Calculated properties

crystal, space group, case, functional, remark, result
hexagonal BN, -, "H_i-C_B associate, at the measured lattice, charge 0, atom: C with 1 H at 1.09 Å and 3 N at 1.48 Å, part of the defect", DFT-r2SCAN, -, QTAIM atomic charge of C in the ground state 1.04 e
hydroxylated anatase TiO2(001) slab with 4.7 terminally bound OH per nm² of surface, -, "C atom (in C7H18NSi, which has no bond to the surface; bonded to 2 H, N and C; one of 2 alike) of reacted trimethyl(pyrrolidino)silane (turned into C7H18NSi (with H from the slab, with no bond to the surface)), coverage = 0.78/nm2", r2SCAN on r2SCAN+rVV10 geometries, the real surface's full reconstruction is left out; other products may be lower, atoms-in-molecules (AIM) charge on C in the ground state 0.27 e; atoms-in-molecules (AIM) charge on C with the core vacancy present and its charge counted -0.78 e; Bader electrons gained by the adsorbate upon core-hole creation (overestimates the charge transfer) 0.08; range of initial-state C 1s core-level shifts among like atoms (max − min) 0.17 eV
RhSi, Pnma, "C trapped at a vacancy of Si, C next to 5 Rh", DFT-r2SCAN, -, partial charge on carbon from Bader analysis -0.57 e; volume of the C atom's Bader basin 9.7 Å3
"bare θ-TaN(0001), ending in Ta", -, "C atom (in C4H12NSi; bonded to 3 H and Si) of reacted SiMe2(NMe2)2 (split into C4H12NSi (on Ta) and C2H6N (on Ta)), coverage = 1.12/nm2", r2SCAN on r2SCAN+rVV10 geometries, "the surface is metastable, as it has a lower form; other products may be lower; the hole is probably overscreened in this small cell", atoms-in-molecules (AIM) charge on C with the core vacancy present and its charge counted -1.35 e; Bader electrons gained by the adsorbate upon core-hole creation (overestimates the charge transfer) 0.75
bare GaAs(110), -, "C atom (bonded to 3 H and C; 2.7 Å above the adsorbate-free surface's top heavy atom) of intact adsorbed AlEt3, coverage 0.74 per nm²", r2SCAN on r2SCAN+rVV10 geometries, "partly dissociated, with a bond stretched by over 18%", atoms-in-molecules (AIM) charge on C in the ground state 0.05 e; atoms-in-molecules (AIM) charge on C with the core vacancy present and its charge counted -1.11 e; Bader electrons gained by the adsorbate upon core-hole creation (overestimates the charge transfer) 0.21
adsorbate-free Mo(110), -, "C atom (bonded to 3 C, and to Mo of the surface) of intact adsorbed Pt(MeCp)Me3, coverage = 0.89/nm2", r2SCAN on r2SCAN+rVV10 geometries, "partly dissociated, with a bond stretched by over 18%", atoms-in-molecules (AIM) charge on C in the ground state -0.22 e; atoms-in-molecules (AIM) charge on C with the core vacancy present and its charge counted -1.21 e; Bader electrons gained by the adsorbate upon core-hole creation (overestimates the charge transfer) 0.87
"SiO2(101) (α-cristobalite, single SiOH: 4.9 nm⁻²)", -, "C atom (in C9H17N2O3Zr; bonded to H, 2 C and Zr; C-C 1.42 to 1.49 Å, C-Zr 2.43 Å; one of 2 alike) of the adsorbed product of the step O-Zr(C5H5)(NMe2)2* + O3 → O-Zr(NMe2)2(C5H5O3)* (earlier: ZrCp(NMe2)3 binds at O-H and loses NMe2 as HNMe2), coverage = 0.61/nm2", r2SCAN on r2SCAN+rVV10 geometries, the product may have lower forms, atoms-in-molecules (AIM) charge on C in the ground state -0.19 e; atoms-in-molecules (AIM) charge on C with the core vacancy present and its charge counted -1.26 e; Bader electrons gained by the adsorbate upon core-hole creation (overestimates the charge transfer) 0.09; range of initial-state C 1s core-level shifts among like atoms (max − min) 0.32 eV
GaN(10-10) (clean surface), -, "C atom (bonded to H, 2 C and Pt) of intact adsorbed Pt(MeCp)Me3, coverage = 1.01/nm2", r2SCAN on r2SCAN+rVV10 geometries, "partly dissociated, with a bond stretched by over 18%; at best metastable, as a reacted form is lower", atoms-in-molecules (AIM) charge on C in the ground state -0.08 e; atoms-in-molecules (AIM) charge on C with the core vacancy present and its charge counted -1.22 e; Bader electrons gained by the adsorbate upon core-hole creation (overestimates the charge transfer) 0.23
TiN(100) (clean surface), -, "C atom (in C2H6N; bonded to 3 H and N; one of 2 alike) of the adsorbed product of the step Sn(NMe2)4 → Sn(NMe2)3* + NMe2*, coverage = 0.86/nm2", r2SCAN on r2SCAN+rVV10 geometries, the product may have lower forms, atoms-in-molecules (AIM) charge on C in the ground state 0.38 e
clean Ge(100)-p(2×2) with buckled dimers, -, "C atom (bonded to H and 2 C, and to Ge of the surface) of intact adsorbed RuCp2, coverage = 0.78/nm2", r2SCAN on r2SCAN+rVV10 geometries, "partly dissociated, with a bond stretched by over 18%", atoms-in-molecules (AIM) charge on C in the ground state -0.25 e; atoms-in-molecules (AIM) charge on C with the core vacancy present and its charge counted -1.12 e; Bader electrons gained by the adsorbate upon core-hole creation (overestimates the charge transfer) 0.50
4H-SiC, "P63mc, #186", "O_i-Mg_Si associate, 4H host, complex of charge 0 spanning the C site (4 Si atoms 1.88–1.90 Å away) and the Si site (4 C atoms 1.88–1.89 Å away)", DFT-r2SCAN, -, net Bader charge of one carbon atom located 1.7 Å from the centre of the defect -0.64 e; mean QTAIM charge q(C) of 2 atoms 2.3 Å from the centre of the defect -2.73 e; net Bader charge of one silicon atom located 2.5 Å from the centre of the defect 2.83 e; q_Bader(C) for one atom 2.7 Å from the defect center (lower of 2 distinct values at this distance) -2.73 e; Bader charge of one C atom 2.7 Å from the defect center (higher value of the 2 types at that distance) -2.59 e; mean QTAIM charge q(Si) of 4 atoms 2.9 Å from the centre of the defect 2.75 e
hydroxylated (-111) surface of monoclinic ZrO2 with 4.5 bridging OH groups per nm², -, "C atom (bonded to 3 H and N; one of 6 alike) of intact adsorbed ZrCp(NMe2)3, coverage = 0.75/nm2", r2SCAN on r2SCAN+rVV10 geometries, "partly dissociated, with a bond stretched by over 18%; a bond of the surface opens", atoms-in-molecules (AIM) charge on C in the ground state 0.29 e; atoms-in-molecules (AIM) charge on C with the core vacancy present and its charge counted -0.82 e; Bader electrons gained by the adsorbate upon core-hole creation (overestimates the charge transfer) 0.14; range of initial-state C 1s core-level shifts among like atoms (max − min) 0.43 eV
"β-Si3N4(0001) (6.0 NH2/nm², 6.0 NH/nm²)", -, "C atom (in a molecule with no bond to the surface; bonded to 3 H and O; one of 3 alike) of intact adsorbed Si(nPr)(OMe)3, coverage = 0.67/nm2", r2SCAN on r2SCAN+rVV10 geometries, -, atoms-in-molecules (AIM) charge on C in the ground state 0.48 e; atoms-in-molecules (AIM) charge on C with the core vacancy present and its charge counted -0.57 e; Bader electrons gained by the adsorbate upon core-hole creation (overestimates the charge transfer) 0.05; range of initial-state C 1s core-level shifts among like atoms (max − min) 0.29 eV
pristine am-Al2O3 surface, -, "C atom (bonded to 3 H and C; one of 2 alike) of intact adsorbed acetylacetone (enol), coverage = 0.90/nm2", r2SCAN on r2SCAN+rVV10 geometries, "one small patch, and a learned potential made the glass; at best metastable, as a reacted form is lower", atoms-in-molecules (AIM) charge on C in the ground state 0.05 e; atoms-in-molecules (AIM) charge on C with the core vacancy present and its charge counted -1.09 e; Bader electrons gained by the adsorbate upon core-hole creation (overestimates the charge transfer) 0.10; range of initial-state C 1s core-level shifts among like atoms (max − min) 0.06 eV
AlN, "P63mc, #186", "(10-10) cleavage through a layer of substitutional C on Al sites, hexagonal wurtzite, carbon at 1.62 atoms per nm² or 1 per 4 primitive cells in the plane, uncharged cell, to be split between atomic planes 1.79 Å apart exposing Al and N on both surfaces, C embedded in the host before separation", DFT-r2SCAN, -, partial charge on carbon from Bader analysis 0.86 e; shortest carbon-nitrogen distance 1.491 Å; C magnetic moment 0.48 Bohr magnetons; sheet-normal dilatation -0.06 Å
hydroxylated m-HfO2(-111) with terminal and bridging OH coverages of 2.3 and 2.3 nm⁻², -, "C atom (bonded to 3 H and C) of intact adsorbed RuCpEt(CO)2, coverage = 0.76/nm2", r2SCAN on r2SCAN+rVV10 geometries, -, atoms-in-molecules (AIM) charge on C in the ground state 0.01 e; atoms-in-molecules (AIM) charge on C with the core vacancy present and its charge counted -1.09 e; Bader electrons gained by the adsorbate upon core-hole creation (overestimates the charge transfer) 0.09
buckled-dimer Si0.5Ge0.5(100)p(2×2) surface without adsorbates, -, "C atom (in CO; bonded to O, and to Si of the surface) of reacted Mo(CO)6 (split into C5MoO5 (on Ge and Si) and CO (on Si)), coverage = 0.82/nm2", r2SCAN on r2SCAN+rVV10 geometries, "one random arrangement of the alloy; other products may be lower; less sure, as electrons probably drifted into a level that the hole pulls down", atoms-in-molecules (AIM) charge on C with the core vacancy present and its charge counted 0.02 e; Bader electrons gained by the adsorbate upon core-hole creation (overestimates the charge transfer) 0.80
Mo3Si, Pm-3n, "C trapped at a vacancy of Mo, C next to 1 Si and 5 Mo", DFT-r2SCAN, -, partial charge on carbon from Bader analysis -1.52 e; volume of the C atom's Bader basin 11.4 Å3
MgO(100) (clean surface), -, "C atom (bonded to 3 H and N; one of 4 alike) of intact adsorbed SiMe2(NMe2)2, coverage = 0.71/nm2", r2SCAN on r2SCAN+rVV10 geometries, -, atoms-in-molecules (AIM) charge on C in the ground state 0.35 e; atoms-in-molecules (AIM) charge on C with the core vacancy present and its charge counted -0.79 e; Bader electrons gained by the adsorbate upon core-hole creation (overestimates the charge transfer) 0.11; range of initial-state C 1s core-level shifts among like atoms (max − min) 0.13 eV
InAs(110) (clean surface), -, "C atom (in C2H6N; bonded to 3 H and N; one of 2 alike) of the adsorbed product of the step Hf(NMe2)4 → Hf(NMe2)3* + NMe2*, coverage = 0.64/nm2", r2SCAN on r2SCAN+rVV10 geometries, the product may have lower forms, atoms-in-molecules (AIM) charge on C in the ground state 0.42 e; atoms-in-molecules (AIM) charge on C with the core vacancy present and its charge counted -0.75 e; Bader electrons gained by the adsorbate upon core-hole creation (overestimates the charge transfer) 0.21
"clean Y2O3(111) (bixbyite, space group Ia-3)", -, "C atom (in C5H7O2; bonded to O and 2 C; one of 2 alike) of reacted acetylacetone (enol) (split into C5H7O2 (on Y) and H (on O)), coverage = 0.52/nm2", r2SCAN on r2SCAN+rVV10 geometries, other products may be lower, atoms-in-molecules (AIM) charge on C in the ground state 0.70 e; range of initial-state C 1s core-level shifts among like atoms (max − min) 0.09 eV
"bare Si(100), with buckled dimers (p(2×2))", -, "C atom (in C6H18N3Ti; bonded to 3 H and N; C-N 1.48 Å) of the adsorbed product of the step Ti(NMe2)4 → Ti(NMe2)3* + NMe2*, coverage 0.85 per nm²", r2SCAN on r2SCAN+rVV10 geometries, the product may have lower forms, atoms-in-molecules (AIM) charge on C in the ground state 0.25 e; atoms-in-molecules (AIM) charge on C with the core vacancy present and its charge counted -0.81 e; Bader electrons gained by the adsorbate upon core-hole creation (overestimates the charge transfer) 0.22
clean NiSi(010) slab (Miller indices referred to the Pnma cell with b shortest), -, "C atom (bonded to 3 H and C; one of 4 alike) of intact adsorbed Zr(NEtMe)4, coverage = 0.44/nm2", r2SCAN on r2SCAN+rVV10 geometries, "the thin slab distorts; the surface is metastable, as it has a lower form; partly dissociated, with a bond stretched by over 18%", atoms-in-molecules (AIM) charge on C in the ground state -0.02 e; atoms-in-molecules (AIM) charge on C with the core vacancy present and its charge counted -1.15 e; Bader electrons gained by the adsorbate upon core-hole creation (overestimates the charge transfer) 0.39; range of initial-state C 1s core-level shifts among like atoms (max − min) 0.23 eV
adsorbate-free Ir(111), -, "C atom (bonded to 3 H and C) of intact adsorbed (1,5-cyclooctadiene)(ethylcyclopentadienyl)iridium, coverage = 0.63/nm2", r2SCAN on r2SCAN+rVV10 geometries, "partly dissociated, with a bond stretched by over 18%; a charge-transfer final state, so the main line may lie higher", atoms-in-molecules (AIM) charge on C with the core vacancy present and its charge counted -1.09 e; Bader electrons gained by the adsorbate upon core-hole creation (overestimates the charge transfer) 0.59
bare wurtzite ZnO(10-10), -, "C atom (in C2H5; bonded to 2 H and C, and to Zn of the surface) of the adsorbed product of the step ZnEt2 → ZnEt* + Et*, coverage 0.75 per nm²", r2SCAN on r2SCAN+rVV10 geometries, the product may have lower forms, atoms-in-molecules (AIM) charge on C in the ground state -0.27 e; atoms-in-molecules (AIM) charge on C with the core vacancy present and its charge counted -1.11 e; Bader electrons gained by the adsorbate upon core-hole creation (overestimates the charge transfer) 0.41
W(110) surface with a 1/2 ML (2×1) oxygen overlayer in threefold sites, -, "C atom (in C2H6N; bonded to 3 H and N; one of 2 alike) of the adsorbed product of the step Ti(NMe2)4 → Ti(NMe2)3* + NMe2*, coverage = 0.88/nm2", r2SCAN on r2SCAN+rVV10 geometries, the product may have lower forms, atoms-in-molecules (AIM) charge on C in the ground state 0.32 e; atoms-in-molecules (AIM) charge on C with the core vacancy present and its charge counted -0.77 e; Bader electrons gained by the adsorbate upon core-hole creation (overestimates the charge transfer) 0.47; range of initial-state C 1s core-level shifts among like atoms (max − min) 0.11 eV
amorphous InGaZnO4 with 6.9 OH per nm², -, "C atom (in C12H33N4Zr; bonded to 3 H and N; one of 4 alike) of reacted Zr(NEtMe)4 (turned into C12H33N4Zr (with H from the slab, on Ga and O)), coverage 0.43 per nm²", r2SCAN on r2SCAN+rVV10 geometries, "one small patch, and a learned potential made the glass; the surface is metastable, as it has a lower form; other products may be lower", atoms-in-molecules (AIM) charge on C in the ground state 0.34 e; atoms-in-molecules (AIM) charge on C with the core vacancy present and its charge counted -0.79 e; Bader electrons gained by the adsorbate upon core-hole creation (overestimates the charge transfer) 0.13; range of initial-state C 1s core-level shifts among like atoms (max − min) 0.55 eV
adsorbate-free (111) surface of CoSi2 with Si/Co/Si as its top three atomic layers, -, "C atom (bonded to 3 H and N; one of 6 alike) of intact adsorbed HfCp(NMe2)3, coverage = 0.91/nm2", r2SCAN on r2SCAN+rVV10 geometries, "partly dissociated, with a bond stretched by over 18%", atoms-in-molecules (AIM) charge on C in the ground state 0.23 e; range of initial-state C 1s core-level shifts among like atoms (max − min) 0.34 eV